Calculated properties

compound; space group; theory; result
Ti2V3Mn; R-3m; r2SCAN; "interband part of Im ε(ω) at a photon energy of 3 eV 21; interband part of Im ε(ω) at a photon energy of 5 eV 9.7"
Fr2TlF4; I4/mmm; r2SCAN; "interband part of Im ε(ω) at a photon energy of 3 eV 0.00; interband part of Im ε(ω) at a photon energy of 5 eV 1.3"
Y6Pd2Zn; Immm; r2SCAN; "interband part of Im ε(ω) at a photon energy of 3 eV 8.1; interband part of Im ε(ω) at a photon energy of 5 eV 5.9"
La4RuIr; Cmmm; r2SCAN; "interband part of Im ε(ω) at a photon energy of 0.5 eV 18; interband part of Im ε(ω) at a photon energy of 0.75 eV 31; interband part of Im ε(ω) at a photon energy of 1 eV 31; interband part of Im ε(ω) at a photon energy of 1.25 eV 35; interband part of Im ε(ω) at a photon energy of 1.5 eV 35; interband part of Im ε(ω) at a photon energy of 2 eV 17"
Ba2SrCaAu; P4/mmm; r2SCAN; "interband part of Im ε(ω) at a photon energy of 3 eV 3.5; interband part of Im ε(ω) at a photon energy of 5 eV 2.4"
Y6As3PSe2; C2/m; r2SCAN; "interband part of Im ε(ω) at a photon energy of 0.5 eV 8.4; interband part of Im ε(ω) at a photon energy of 0.75 eV 1.9; interband part of Im ε(ω) at a photon energy of 1 eV 0.84; interband part of Im ε(ω) at a photon energy of 1.25 eV 0.69; interband part of Im ε(ω) at a photon energy of 1.5 eV 0.50; interband part of Im ε(ω) at a photon energy of 2 eV 3.4"
MoNi; Cmcm; r2SCAN; "interband part of Im ε(ω) at a photon energy of 3 eV 28; interband part of Im ε(ω) at a photon energy of 5 eV 10"
CuAgIn; Ima2; r2SCAN; "interband part of Im ε(ω) at a photon energy of 3 eV 7.4; interband part of Im ε(ω) at a photon energy of 5 eV 3.8"
HfZrC; C2/m; r2SCAN; "interband part of Im ε(ω) at a photon energy of 0.5 eV 34; interband part of Im ε(ω) at a photon energy of 0.75 eV 30; interband part of Im ε(ω) at a photon energy of 1 eV 26; interband part of Im ε(ω) at a photon energy of 1.25 eV 16; interband part of Im ε(ω) at a photon energy of 1.5 eV 10; interband part of Im ε(ω) at a photon energy of 2 eV 13"
Sc2IrAl; P4/mmm; r2SCAN; "interband part of Im ε(ω) at a photon energy of 3 eV 13; interband part of Im ε(ω) at a photon energy of 5 eV 12"
SrAu2Zn5; Immm; r2SCAN; "interband part of Im ε(ω) at a photon energy of 3 eV 5.2; interband part of Im ε(ω) at a photon energy of 5 eV 5.0"
CaIrPtGe2; P4/nmm; r2SCAN; "interband part of Im ε(ω) at a photon energy of 3 eV 8.0; interband part of Im ε(ω) at a photon energy of 5 eV 6.6"
Sr2PtIrN2; Pmmm; r2SCAN; "interband part of Im ε(ω) at a photon energy of 3 eV 6.1; interband part of Im ε(ω) at a photon energy of 5 eV 3.1"
MoRh2B4; Immm; r2SCAN; "interband part of Im ε(ω) at a photon energy of 0.5 eV 26; interband part of Im ε(ω) at a photon energy of 0.75 eV 28; interband part of Im ε(ω) at a photon energy of 1 eV 30; interband part of Im ε(ω) at a photon energy of 1.25 eV 28; interband part of Im ε(ω) at a photon energy of 1.5 eV 31; interband part of Im ε(ω) at a photon energy of 2 eV 26"
CaAlSi; P63/mmc; r2SCAN; "interband part of Im ε(ω) at a photon energy of 0.5 eV 1.7; interband part of Im ε(ω) at a photon energy of 0.75 eV 25; interband part of Im ε(ω) at a photon energy of 1 eV 22; interband part of Im ε(ω) at a photon energy of 1.25 eV 13; interband part of Im ε(ω) at a photon energy of 1.5 eV 12; interband part of Im ε(ω) at a photon energy of 2 eV 12"
SrIr3Ga4; P4/mmm; r2SCAN; "interband part of Im ε(ω) at a photon energy of 3 eV 12; interband part of Im ε(ω) at a photon energy of 5 eV 5.9"
ordered Ba0.75Ca0.25B6; P4/mmm; r2SCAN; "interband part of Im ε(ω) at a photon energy of 3 eV 5.7; interband part of Im ε(ω) at a photon energy of 5 eV 7.7"
MgIn; I4_1/amd; r2SCAN; "interband part of Im ε(ω) at a photon energy of 0.5 eV 68; interband part of Im ε(ω) at a photon energy of 0.75 eV 86; interband part of Im ε(ω) at a photon energy of 1 eV 51; interband part of Im ε(ω) at a photon energy of 1.25 eV 41; interband part of Im ε(ω) at a photon energy of 1.5 eV 28; interband part of Im ε(ω) at a photon energy of 2 eV 24"
Y2ScGe2; P4/mbm; r2SCAN; "interband part of Im ε(ω) at a photon energy of 0.5 eV 18; interband part of Im ε(ω) at a photon energy of 0.75 eV 18; interband part of Im ε(ω) at a photon energy of 1 eV 18; interband part of Im ε(ω) at a photon energy of 1.25 eV 19; interband part of Im ε(ω) at a photon energy of 1.5 eV 18; interband part of Im ε(ω) at a photon energy of 2 eV 16"
TiMo; Imma; r2SCAN; "interband part of Im ε(ω) at a photon energy of 0.5 eV 116; interband part of Im ε(ω) at a photon energy of 0.75 eV 49; interband part of Im ε(ω) at a photon energy of 1 eV 34; interband part of Im ε(ω) at a photon energy of 1.25 eV 26; interband part of Im ε(ω) at a photon energy of 1.5 eV 23; interband part of Im ε(ω) at a photon energy of 2 eV 28"
Sc6GeAs2S3; C2/m; r2SCAN; "interband part of Im ε(ω) at a photon energy of 3 eV 8.8; interband part of Im ε(ω) at a photon energy of 5 eV 7.3"
Zn4Ga4Al3; P-1; r2SCAN; "interband part of Im ε(ω) at a photon energy of 0.5 eV 148; interband part of Im ε(ω) at a photon energy of 0.75 eV 91; interband part of Im ε(ω) at a photon energy of 1 eV 66; interband part of Im ε(ω) at a photon energy of 1.25 eV 52; interband part of Im ε(ω) at a photon energy of 1.5 eV 43; interband part of Im ε(ω) at a photon energy of 2 eV 34"
LaY2Se4; Cmcm; r2SCAN+rVV10; "interband part of Im ε(ω) at a photon energy of 0.5 eV 12; interband part of Im ε(ω) at a photon energy of 0.75 eV 12; interband part of Im ε(ω) at a photon energy of 1 eV 6.1; interband part of Im ε(ω) at a photon energy of 1.25 eV 3.7; interband part of Im ε(ω) at a photon energy of 1.5 eV 2.2; interband part of Im ε(ω) at a photon energy of 2 eV 1.1"
VNiRuIr; Pmmm; r2SCAN; "interband part of Im ε(ω) at a photon energy of 3 eV 30; interband part of Im ε(ω) at a photon energy of 5 eV 7.0"
Y2Ni3CuAs4; P-4m2; r2SCAN; "interband part of Im ε(ω) at a photon energy of 0.5 eV 53; interband part of Im ε(ω) at a photon energy of 0.75 eV 46; interband part of Im ε(ω) at a photon energy of 1 eV 28; interband part of Im ε(ω) at a photon energy of 1.25 eV 18; interband part of Im ε(ω) at a photon energy of 1.5 eV 16; interband part of Im ε(ω) at a photon energy of 2 eV 18"
CuSnAs; P3m1; r2SCAN; "interband part of Im ε(ω) at a photon energy of 3 eV 21; interband part of Im ε(ω) at a photon energy of 5 eV 6.4"
FeNiPt4; Cmmm; r2SCAN; "interband part of Im ε(ω) at a photon energy of 0.5 eV 60; interband part of Im ε(ω) at a photon energy of 0.75 eV 43; interband part of Im ε(ω) at a photon energy of 1 eV 47; interband part of Im ε(ω) at a photon energy of 1.25 eV 46; interband part of Im ε(ω) at a photon energy of 1.5 eV 40; interband part of Im ε(ω) at a photon energy of 2 eV 29"
WNi; P2_1/m; r2SCAN; "interband part of Im ε(ω) at a photon energy of 3 eV 22; interband part of Im ε(ω) at a photon energy of 5 eV 14"
Mg2IrSn2; C2/m; r2SCAN; "interband part of Im ε(ω) at a photon energy of 0.5 eV 87; interband part of Im ε(ω) at a photon energy of 0.75 eV 48; interband part of Im ε(ω) at a photon energy of 1 eV 29; interband part of Im ε(ω) at a photon energy of 1.25 eV 17; interband part of Im ε(ω) at a photon energy of 1.5 eV 14; interband part of Im ε(ω) at a photon energy of 2 eV 11"
ZrTi2AgN; P4/mmm; r2SCAN; "interband part of Im ε(ω) at a photon energy of 0.5 eV 33; interband part of Im ε(ω) at a photon energy of 0.75 eV 28; interband part of Im ε(ω) at a photon energy of 1 eV 31; interband part of Im ε(ω) at a photon energy of 1.25 eV 30; interband part of Im ε(ω) at a photon energy of 1.5 eV 26; interband part of Im ε(ω) at a photon energy of 2 eV 19"
YFe2Si2B; P4/mmm; r2SCAN; "interband part of Im ε(ω) at a photon energy of 0.5 eV 30; interband part of Im ε(ω) at a photon energy of 0.75 eV 28; interband part of Im ε(ω) at a photon energy of 1 eV 24; interband part of Im ε(ω) at a photon energy of 1.25 eV 25; interband part of Im ε(ω) at a photon energy of 1.5 eV 22; interband part of Im ε(ω) at a photon energy of 2 eV 16"
Hf2CrPd; P4/mmm; r2SCAN; "interband part of Im ε(ω) at a photon energy of 3 eV 14; interband part of Im ε(ω) at a photon energy of 5 eV 10"